| crystal | symmetry | method | average volume per atom [Å^3/atom] |
|---|---|---|---|
| YPdP | F-43m | r2SCAN meta-GGA | 20.2 |
| YInS2 | #160 | MACE-MPA-0 (machine-learned potential) | 26.2 |
| Ni2PtAg3Bi6 | #148 | PET-OMat-S (machine-learned potential) | 23.9 |
| CdSn3Se4 | #123 | AM05 | 25.5 |